With HSE, we obtain for LaGaO3 (Pm-3m) a formation energy per atom of -2.7 eV atom⁻¹.